{"compound": "initially clean GaAs(110) after adsorption of 5.9 F atoms per nm²", "system": "1.35 nm² cell", "method": "HSE06//r²SCAN+rVV10", "remark": "a rebuilt layer, which a real surface needn't reach; r2SCAN+rVV10 missed its lab check on level shifts", "highest occupied level of the slab's upper half (relative to vacuum) [eV]": -7.09, "lowest unoccupied level of the slab's upper half (relative to vacuum) [eV]": -5.26}
{"compound": "GaN(10-10) carrying 1.0 × 10¹⁴ HF cm⁻² on a termination of one NH2 per top Ga and one H per top N", "system": "0.99 nm² cell", "method": "HSE06//r²SCAN+rVV10", "highest occupied level of the slab's upper half (relative to vacuum) [eV]": -6.25, "lowest unoccupied level of the slab's upper half (relative to vacuum) [eV]": -2.43}
{"compound": "hydroxylated monoclinic ZrO2(001), with 7.5 bridging OH per nm², after replacing 1.9 OH per nm² by F", "system": "1.07 nm² cell", "method": "r²SCAN+rVV10", "highest occupied level of the slab's upper half (relative to vacuum) [eV]": -7.41, "lowest unoccupied level of the slab's upper half (relative to vacuum) [eV]": -3.00}
{"compound": "bare tetragonal SrTiO3(001), TiO2-ended, after 7.4 O per nm² were each replaced by 2 F", "system": "1.21 nm² cell", "method": "HSE06//r²SCAN+rVV10", "remark": "a rebuilt layer, which a real surface needn't reach; the slab may be too thin", "highest occupied level of the slab's upper half (relative to vacuum) [eV]": -7.83, "lowest unoccupied level of the slab's upper half (relative to vacuum) [eV]": -3.70}
{"compound": "Br-substituted anatase TiO2(001), with 7.0 O/nm² of the initially bare surface replaced by 2 Br per O", "system": "1.28 nm² cell", "method": "r²SCAN+rVV10", "remark": "a rebuilt layer, which a real surface needn't reach; the starting surface has a lower form", "highest occupied level of the slab's upper half (relative to vacuum) [eV]": -6.87, "lowest unoccupied level of the slab's upper half (relative to vacuum) [eV]": -5.39}